First-principles data

monoclinic SnSi₃ (C2/m, no. 12), As_Sn defect, substituted fraction x = 1/8 by DFT (PBE) => ΔE_sub -0.48 eV